DFT results

Calculations on the reaction N-H* + MoO2Cl2 → N-MoO2Cl* + HCl on monoclinic HfO2(001) after amination to coverages of 3.8 nm⁻² bridging NH2 and 3.8 nm⁻² bridging OH (1.06 nm² supercell) with HSE06-D3(BJ)//r²SCAN+rVV10 (remark: not checked against measurements; the slab has a lower form) yield a reaction energy (from the separated reactants to the adsorbed products) of -1.31 eV, a reaction energy (from the separated reactants to the separated products) of -0.72 eV and a desorption energy of the gaseous product of 0.60 eV.